We ran PBE on monoclinic Ba2CaUO6 in P21/c and found that its ΔH_f is -3.13 eV atom⁻¹. As measured, Ba2CaUO6 (perovskite type) has a formation enthalpy of -3295.8 kJ/mol, or -3.4159 eV/atom (298.15 K, solution calorimetry). We ran evGW0 on tetragonal Li2SiN2 in I-42d and found that its theoretical VBM–CBM gap is 5.97 eV. When orthorhombic BaTh2Se5 in Pmc21 is calculated with r2SCAN+rVV10, the net spin moment is 0.00 μB/atom. When monoclinic Pb2TiTcO6 in C2/m is calculated with r²SCAN, the μ_0M is 0.00 T and the energy of the lowest non-ferromagnetic order relative to the ferromagnetic state is -89 meV per magnetic atom. We ran r2SCAN+U on monoclinic BaCrTeO6 in C2 and found that its average volume per atom is 14.8 Å^3/atom. When rhombohedral ordered Cs0.8K0.2Br in R-3m is calculated with r2SCAN+rVV10, the average volume per atom is 37.3 Å^3/atom. When cubic Mn2Co3NiSi2 in Pn-3m (double counting: fixed, kelvin: 600) is calculated with PBEsol+DMFT at 600 K with a fixed double counting, paramagnetic, the band gap of the paramagnetic state from DMFT is 0.0 eV, the largest persistent on-site moment along one axis in the paramagnetic DMFT solution is 3.4 μB and the maximum instantaneous local moment along a single axis (DMFT) is 3.55 μB. When tetragonal Li6Mn3O2F8 in P-4m2 is calculated with r2SCAN+U, the density is 3.40 g/cm3 and the decomposition energy (negative if stable) is 69 meV/atom. We ran r²SCAN on orthorhombic CsMoSe2 in Immm and found that its net spin moment is 0.00 μB/atom. We ran r²SCAN on orthorhombic Pt3B2 in Pbcn and found that its net spin moment is 0.00 μB/atom. When trigonal Li2Pd3O7 in P-3c1 is calculated with r²SCAN, the average volume per atom is 11.3 Å^3/atom. When Sr2CuO2F2 in Cmce is calculated with r²SCAN, the density is 5.17 g/cm3, the decomposition energy (negative if stable) is 46 meV/atom and the atomisation energy per atom is 5.01 eV atom⁻¹. We ran r2SCAN+U on monoclinic Cs2CoAlO4 in C2 and found that its net spin moment is 0.00 μB/atom. We ran HSE06 on Cs2PtI2Cl4 in I4/mmm and found that its theoretical VBM–CBM gap is 0.60 eV. When Rb2MnGeCl6 in Fm-3m is calculated with r²SCAN, the ΔH_f is -1.68 eV atom⁻¹. We ran r2SCAN+rVV10 on tetragonal CsInSnTe4 in I-4 and found that its density is 4.73 g/cm3 and its atomisation energy per atom is 2.95 eV atom⁻¹.